Mg₅Sc₃ (I4/mmm) by BLYP (remark: doubtful: it includes the strain energy of another functional's geometry) => ΔH_f -0.03 eV atom⁻¹
V₇Ag (I4/mmm) by RPA@r2SCAN => ΔH_f 0.11 eV atom⁻¹
ReMoPAs₃ (Cm) by MACE-MPA-0 (machine-learned potential) => ΔH_f -0.21 eV atom⁻¹
K₂AuCuSe₂ (C2/m) by r2SCAN meta-GGA => ΔH_f -0.84 eV atom⁻¹
Mg₄In₃Sn (P4/mmm) by DFT (PBEsol) => ΔH_f -0.14 eV atom⁻¹
Ta₅C₃P₂ (R3̄m) by r2SCAN meta-GGA => ΔH_f -0.81 eV atom⁻¹
Rb₂CaMgSb₂ (P4̄m2) by PBEsol+D3 (remark: doubtful: it includes the strain energy of another functional's geometry) => ΔH_f -0.79 eV atom⁻¹
NiAg₃Al₃ (R3m) by PET-OMat-S (machine-learned potential) => ΔH_f -0.06 eV atom⁻¹
Ti3Co3Al2 (R32) by DFT-LDA (remark: doubtful: it includes the strain energy of another functional's geometry) => ΔH_f -0.44 eV atom⁻¹
VCrIr₁₀ (Imm2) by DFT (PBEsol) => ΔH_f -0.20 eV atom⁻¹
HfTi4S10 (P-3m1) by PET-MAD-S 1.6 (machine-learned potential) (remark: doubtful: it includes the strain energy of another functional's geometry) => ΔH_f -1.58 eV atom⁻¹
In₂BiTe (R3̄m) by HSE06 hybrid DFT => ΔH_f -0.15 eV atom⁻¹
C₁₀H₆Se₂ (P1̄) by rVV10 => ΔH_f 0.05 eV atom⁻¹
TiMnIrNi (P42/mmc) by r2SCAN+rVV10 => ΔH_f -0.58 eV atom⁻¹
LuHBrI (P3̄m1), ordered, space group P3̄m1, 15% unlike pairs by DFT-LDA (remark: doubtful: it includes the strain energy of another functional's geometry) => ΔH_f -1.60 eV atom⁻¹
TaMoNiGa₅ (Pmm2) by DFT (PBEsol) => ΔH_f -0.24 eV atom⁻¹